Computed values

1. monoclinic In4BrSe2S (Cm, #8): DFT-PBE mean Br-site bond distance (CN = 2) 2.846 Å
2. Ta2N2PBr (Pc): DFT-PBE mean Br-site bond distance (CN = 2) 2.735 Å